Calculated properties

We ran PBEsol ΔSCF on r²SCAN geometries on a Ti atom (bonded to 6 N at 2.10 to 2.14 Å; 4.2 Å into the electrode from the electrode's outer plane) in a stack of amorphous Ta2O5 layer between (001)-oriented TiN electrodes (remark: atoms' shifts narrowly missed their lab check; one small model of the interface) and found that its Ti 2p3/2 XPS peak position in binding energy (EF = 0, calibrated to one measured peak) is 455.55 eV, its ΔEB(Ti 2p) relative to the mean line inside the electrode is -0.01 eV, its Ti 2p XPS shift (initial-state part, referenced to the average peak position inside the electrode) is -0.01 eV and its Ti 2p ΔBE (screening contribution, vs. electrode-interior average) is 0.00 eV.